| crystal | case | method | remark | ΔH_298 with respect to the isolated reactants [kJ mol⁻¹] |
|---|---|---|---|---|
| the reactant complex of the gas-phase ligand exchange RhF6 + Zn(C2H5)2 → Rh(C2H5)F5 + Zn(C2H5)F | quartet | PW6B95-D3(BJ)//ωB97X-D3(BJ) | not checked against measurements | -402.9 |